Calculated properties

Within r²SCAN, Sc3NiIr (space group Pmmn) is found to have a L* value of 76, a CIELAB a* (+ red, − green) of -2, a yellowness (b*) of 4 and a chroma C* of 5. La2Ag6Zn3 (space group P-62m) was studied in r²SCAN, where its L* value equals 83, its CIELAB a* (+ red, − green) equals 2, its yellowness (b*) equals 6 and its chroma C* equals 6. Within r²SCAN, Ti2PtIn (space group P4/mmm) is found to have a L* value of 75, a CIELAB a* (+ red, − green) of 1, a yellowness (b*) of 2 and a chroma C* of 2. SrAuSn2 (space group P21/m) was studied in r²SCAN, where its L* value equals 74, its CIELAB a* (+ red, − green) equals 3, its yellowness (b*) equals -2 and its chroma C* equals 3. BaSrSn2Bi (space group Imm2) was studied in r2SCAN+rVV10, where its L* value equals 71, its CIELAB a* (+ red, − green) equals -2, its yellowness (b*) equals 3 and its chroma C* equals 3. Within r²SCAN, TmCd3 (space group Cmcm) is found to have a L* value of 81, a CIELAB a* (+ red, − green) of 0.00, a yellowness (b*) of 3 and a chroma C* of 3. HoCu4Al8 (space group I4/mmm) was studied in r²SCAN, where its L* value equals 84, its CIELAB a* (+ red, − green) equals 0.00, its yellowness (b*) equals -1 and its chroma C* equals 1. MgIrAs (space group Pnma) was studied in r²SCAN, where its L* value equals 70, its CIELAB a* (+ red, − green) equals 3, its yellowness (b*) equals -2 and its chroma C* equals 3.